Simulation summary

Task: estimate the hybrid DFT (HSE06) result for CsGaTe2 (space group No. 40) (+1.5% shear, axes [100] and [001]).
Answer: calculated electronic band gap 2.29 eV